* ZnO, nitrogen–vacancy complex (N(O)–V(O)), charge +1, Cs symmetry: r²SCAN average distance between the defect N atom and 4 neighboring Zn atoms 1.908 Å, net integrated spin magnetization 0 μB